Simulation summary

With LDA on r2SCAN+rVV10 geometries, we obtain for a shorted thin-film capacitor of wurtzite-structured Al₀.₆₇Sc₀.₃₃N(0001) with Ti-terminated TiN(111) as top and bottom electrodes (single-domain film of 8 cation layers, zigzag-chain ordering of the minority cation, abrupt interfaces, rocksalt TiN coherently strained to the film) (remark: the same calculation in r2SCAN+rVV10 missed its lab check; the electrode is strained by up to 5.6%; includes any change in the interface's bonding) a Φ_n(P away from electrode) − Φ_n(P toward electrode) of -0.92 eV.

With PBEsol with a finer k-mesh on r2SCAN+rVV10 geometries, we obtain for a shorted thin-film capacitor of wurtzite-structured GaN(0001) with O-terminated RuO₂(101) as top and bottom electrodes (d = 8 cation planes, rutile RuO₂ strained to be commensurate with the film, one domain) (remark: the same calculation in r2SCAN+rVV10 missed its lab check; the electrode is strained by up to 5.2%; an electrode reconstructed; an interface reacted; includes any change in the interface's bonding) a Φ_n(P away from electrode) − Φ_n(P toward electrode) of 0.71 eV.

With PBEsol with a finer k-mesh on r2SCAN+rVV10 geometries, we obtain for a shorted capacitor of wurtzite Al0.67Sc0.33N (0001) between Pt(111) electrodes (8 cation planes thick, ordered alloy with zigzag chains of the rarer cation, fcc Pt strained to fit the film, abrupt single-domain model, with Al in place of all the outermost cations at its top interface, at the top electrode) (remark: the same calculation in r2SCAN+rVV10 missed its lab check; includes any change in the interface's bonding) a Φ_n(P away from electrode) − Φ_n(P toward electrode) of 0.04 eV.

With TASK on r2SCAN+rVV10 geometries, we obtain for a shorted capacitor of wurtzite Al0.67Sc0.33N (0001) between Al(111) electrodes (8 cation planes thick, ordered alloy with zigzag chains of the rarer cation, fcc Al strained to fit the film, abrupt single-domain model, with 1/3 F added for each outermost cation at its top interface, at the bottom electrode) (remark: the same calculation in r2SCAN+rVV10 missed its lab check; an electrode reconstructed; includes any change in the interface's bonding) a Φ_n(P away from electrode) − Φ_n(P toward electrode) of -0.33 eV.

With spin-polarized r2SCAN+rVV10 on geometries relaxed without spin, we obtain for a shorted capacitor of tetragonal (P4mm) BaTiO3 (001) between Pt(001) electrodes (13 cation planes thick, ending in TiO2, fcc Pt strained to fit the film, abrupt single-domain model) (remark: the same calculation in r2SCAN+rVV10 missed its lab check; carriers spilled into the film in r2SCAN+rVV10, so barriers and fields reflect a pinned band edge, not the interface; includes any change in the interface's bonding) a Φ_n(P away from electrode) − Φ_n(P toward electrode) of 0.53 eV.

With spin-polarized r2SCAN+rVV10 on geometries relaxed without spin, we obtain for a shorted capacitor of polar (Pca21) Hf0.5Zr0.5O2 (001) between Zr-ended ZrN(111) electrodes (8 cation planes thick, ordered alloy, rock-salt ZrN strained to fit the film, abrupt single-domain model, polarization counted from cubic fluorite) (remark: the same calculation in r2SCAN+rVV10 missed its lab check; the electrode is strained by up to 6.7%; a band edge is near the Fermi level in r2SCAN+rVV10, so carriers may spill into the film; includes any change in the interface's bonding) a Φ_n(P away from electrode) − Φ_n(P toward electrode) of 0.70 eV.

With TASK on r2SCAN+rVV10 geometries, we obtain for a (001)-oriented SrRuO₃/P4mm-PbTiO₃/SrRuO₃ heterostructure with RuO₂-terminated electrodes under short-circuit boundary conditions (t_FE = 17 cation layers, PbO-terminated, cubic perovskite SrRuO₃ strained to the FE lattice, sharp interfaces, single domain) (remark: the same calculation in r2SCAN+rVV10 missed its lab check; a band edge is near the Fermi level in r2SCAN+rVV10, so carriers may spill into the film; includes any change in the interface's bonding) a Φ_n(P away from electrode) − Φ_n(P toward electrode) of 1.50 eV.

Calculations on a short-circuited Rh(110)/wurtzite AlN(0001)/Rh(110) capacitor (film thickness 8 cation planes, face-centered cubic rhodium strained in-plane to match the film, atomically sharp interfaces, single-domain state) with RPBE on r2SCAN+rVV10 geometries (remark: the same calculation in r2SCAN+rVV10 missed its lab check; includes any change in the interface's bonding) yield a Φ_n(P away from electrode) − Φ_n(P toward electrode) of 0.96 eV.

Calculations on a shorted capacitor of polar (Pca21) Hf0.5Zr0.5O2 (001) between Mo(110) electrodes (8 cation planes thick, ordered alloy, bcc Mo strained to fit the film, abrupt single-domain model, polarization counted from cubic fluorite, with 1 O added for each outermost cation at its top interface, at the bottom electrode) with RPBE on r2SCAN+rVV10 geometries (remark: the same calculation in r2SCAN+rVV10 missed its lab check; includes any change in the interface's bonding) yield a Φ_n(P away from electrode) − Φ_n(P toward electrode) of 0.17 eV.

With spin-polarized r2SCAN+rVV10 on geometries relaxed without spin, we obtain for a (001)-oriented SrNbO₃/P4mm-PbZr₀.₅Ti₀.₅O₃/SrNbO₃ heterostructure with SrO-terminated electrodes under short-circuit boundary conditions (17 cation planes thick, ending in (Zr,Ti)O2, ordered alloy, cubic perovskite SrNbO3 strained to fit the film, abrupt single-domain model) (remark: the same calculation in r2SCAN+rVV10 missed its lab check; sensitive to the k-mesh; carriers spilled into the film in r2SCAN+rVV10, so barriers and fields reflect a pinned band edge, not the interface; includes any change in the interface's bonding) a Φ_n(P away from electrode) − Φ_n(P toward electrode) of 0.75 eV.

Calculations on a short-circuited metal-insulator-metal stack of hexagonal wurtzite AlN(0001) with SrO-terminated SrNbO₃(001) on both sides (monodomain film of 8 cation layers, SrNbO₃ in the cubic perovskite structure strained to match it, abrupt interfaces) with TASK on r2SCAN+rVV10 geometries (remark: the same calculation in r2SCAN+rVV10 missed its lab check; the electrode is strained by up to 5.7%; an electrode reconstructed; sensitive to spin; includes any change in the interface's bonding) yield a Φ_n(P away from electrode) − Φ_n(P toward electrode) of 3.47 eV.

With r2SCAN+rVV10, we obtain for a ferroelectric o-phase (Pca21) Hf₀.₅Zr₀.₅O₂ (111) layer between two grounded Ru (0001) contacts (6 cation planes thick, ordered alloy, hcp Ru strained to fit the film, abrupt single-domain model, polarization counted from cubic fluorite, with 1/2 O removed and 1/2 N added for each outermost cation at its top interface, at the bottom electrode) (remark: this method missed its lab check; includes any change in the interface's bonding) a Φ_n(P away from electrode) − Φ_n(P toward electrode) of -0.26 eV, a change in electron barrier height on polarisation reversal (away from the electrode minus towards it, rescaled to a thick film) of -0.25 eV and a screening length λ_eff of -0.035 Å.

Calculations on a shorted capacitor of tetragonal (P4mm) BaTiO3 (001) between RuO2-ended SrRuO3(001) electrodes (17 cation planes thick, ending in BaO, at -1% biaxial strain, cubic perovskite SrRuO3 strained to fit the film, abrupt single-domain model) with RPBE on r2SCAN+rVV10 geometries (remark: the same calculation in r2SCAN+rVV10 missed its lab check; sensitive to spin; a band edge is near the Fermi level in r2SCAN+rVV10, so carriers may spill into the film; includes any change in the interface's bonding) yield a Φ_n(P away from electrode) − Φ_n(P toward electrode) of 0.91 eV.

With PBEsol on r2SCAN+rVV10 geometries, we obtain for a shorted thin-film capacitor of wurtzite-structured Al₀.₇₅Sc₀.₂₅N(0001) with Ta-terminated TaN(111) as top and bottom electrodes (single-domain film of 8 cation layers, zigzag-chain ordering of the minority cation, abrupt interfaces, rocksalt TaN coherently strained to the film) (remark: the same calculation in r2SCAN+rVV10 missed its lab check; an electrode reconstructed; includes any change in the interface's bonding) a Φ_n(P away from electrode) − Φ_n(P toward electrode) of -0.20 eV.

With PBEsol on r2SCAN+rVV10 geometries, we obtain for a shorted thin-film capacitor of wurtzite-structured Al₀.₆₇Sc₀.₃₃N(0001) with Zr-terminated ZrN(111) as top and bottom electrodes (single-domain film of 8 cation layers, zigzag-chain ordering of the minority cation, abrupt interfaces, rocksalt ZrN coherently strained to the film) (remark: the same calculation in r2SCAN+rVV10 missed its lab check; a band edge may be pinned at the Fermi level; includes any change in the interface's bonding) a Φ_n(P away from electrode) − Φ_n(P toward electrode) of 0.40 eV.

Calculations on a shorted capacitor of wurtzite Al0.67Sc0.33N (0001) between Ru-ended RuAl(001) electrodes (8 cation planes thick, ordered alloy with zigzag chains of the rarer cation, CsCl-type RuAl strained to fit the film, abrupt single-domain model) with RPBE on r2SCAN+rVV10 geometries (remark: the same calculation in r2SCAN+rVV10 missed its lab check; the electrode is strained by up to 5.5%; includes any change in the interface's bonding) yield a Φ_n(P away from electrode) − Φ_n(P toward electrode) of 0.58 eV.